According to binary-encounter-Bethe (BEB) theory on Hartree-Fock orbitals with an ωB97M-V threshold, gaseous NbCl5(SMe2) (name: pentachloro(dimethyl sulfide)niobium) (remark: not checked against measurements) has a k_iz (Maxwellian, T_e = 2 eV) of 4.3e-16 m³/s, a k_iz (Maxwellian, T_e = 3 eV) of 4.3e-15 m³/s, a k_iz (Maxwellian, T_e = 5 eV) of 3.2e-14 m³/s and a k_iz (Maxwellian, T_e = 10 eV) of 1.8e-13 m³/s.
At the binary-encounter-Bethe (BEB) theory on G0W0 levels//ωB97X-D3(BJ) level, gaseous SbCl (name: antimony monochloride) (remark: not checked against measurements) shows a k_iz (Maxwellian, T_e = 2 eV) of 5.3e-16 m³/s, a k_iz (Maxwellian, T_e = 3 eV) of 3.4e-15 m³/s, a k_iz (Maxwellian, T_e = 5 eV) of 1.8e-14 m³/s and a k_iz (Maxwellian, T_e = 10 eV) of 7.7e-14 m³/s.
According to binary-encounter-Bethe (BEB) theory on G0W0 levels//ωB97X-D3(BJ), gaseous WCl5(NEt2) (name: pentachloro(diethylamido)tungsten) (remark: not checked against measurements) has a k_iz (Maxwellian, T_e = 2 eV) of 8.1e-16 m³/s, a k_iz (Maxwellian, T_e = 3 eV) of 7.2e-15 m³/s, a k_iz (Maxwellian, T_e = 5 eV) of 4.9e-14 m³/s and a k_iz (Maxwellian, T_e = 10 eV) of 2.6e-13 m³/s.